{"formula": "Ge6IrSr2Zn", "sg": "P4mm", "xc": "r2SCAN", "bulk modulus B0 [GPa]": 76}
{"formula": "KMgAs", "sg": "P4/nmm", "xc": "r2SCAN+rVV10", "bulk modulus B0 [GPa]": 32}
{"formula": "Al2Au2Ce", "sg": "P4/nmm", "xc": "r2SCAN", "bulk modulus B0 [GPa]": 101}
{"formula": "B4Co4TaY", "sg": "P4/mmm", "xc": "r2SCAN", "bulk modulus B0 [GPa]": 203}